Simulation summary

1. ThWO4(TeO3) (P21/c), at 600 K: r2SCAN meta-GGA heat-carrier mean free path (median) 2.1 nm, median heat-carrier speed 1.8 km s⁻¹, thermal-conductivity-weighted median phonon lifetime 1.7 ps
2. CuAu-ordered GaAlN2 (P-4m2), at 300 K: r2SCAN meta-GGA lattice thermal conductivity κL in the a direction 160 W/m·K, κ_lat (b axis) 160 W/m·K, κph ∥ c 120 W/m·K
3. tetragonal Mg2Rh (I4/mmm, #139): r2SCAN meta-GGA combined compliance S11 + S12 (0 K) 8.39 1/TPa, elastic compliance S13 at 0 K -7.31 1/TPa, elastic compliance S33 at 0 K 29.0 1/TPa
4. Ba2YGeS5 (Cmc21): r²SCAN + SOC (remark: The undoped crystal's own electrons and holes change the coefficient by 10 μV/K or more up to 10²¹ per cm³ at 300 K, up to 10²¹ at 600 K and up to 10²¹ at 900 K, and the second set's often at heavier doping and lower temperature too. Those values, of which some even have their sign reversed, hang on the overlap, and on giving electrons and holes the same relaxation time. r2SCAN can close a real gap. HSE06 gives these bands no gap) undoped conductivity σ along lattice vector c divided by scattering time τ at 300 K 0.50 ×10¹⁸ per Ω m s, undoped conductivity σ along lattice vector c divided by scattering time τ at 600 K 0.50 ×10¹⁸ per Ω m s, undoped conductivity σ along lattice vector c divided by scattering time τ at 900 K 0.51 ×10¹⁸ per Ω m s
5. tetragonal ErPt2Si2 (P4/nmm, #129): r2SCAN meta-GGA Δa/a0 in percent at a ΔV/V0 of 1% 0.44, relative change in cell parameter c (%) for a relative volume change of 1% 0.12
6. monoclinic Cu2ZrTeSe2 (C2/m, #12), holes in the valence band: HSE06 + SOC Seebeck coefficient α for a doping density of 1e+18/cm³ at 600 K 472 μV/K, Seebeck coefficient α for a doping density of 1e+19/cm³ at 600 K 294 μV/K, Seebeck coefficient α for a doping density of 1e+20/cm³ at 600 K 109 μV/K
7. monoclinic CsC4O2N2H3S (C2/m, #12): r2SCAN meta-GGA pressure dependence ∂νi/∂P of the highest-frequency vibration 3.1 cm-1/GPa, −d ln ω_max/d ln V 0.01, bulk modulus B 10 GPa
8. hexagonal Ni3Sn, temperature: 300 K: r2SCAN meta-GGA (remark: metallic, and in good metals electrons carry most of the heat; the lattice part leaves out scattering by electrons, so may be too high) carrier thermal conductivity at 300 K according to the Wiedemann–Franz law 64 W/m·K, lattice thermal conductivity (kL) 6.7 W/m·K, lattice thermal conductivity without isotope scattering 6.9 W/m·K, κ_lat (grain size 100 nm) 5.1 W/m·K, phonon thermal diffusivity Dph 2.2 mm²/s, isochoric heat capacity per unit volume 3.10 MJ/(m³ K), anharmonic linewidth/frequency (heat-capacity-weighted, %) 1.4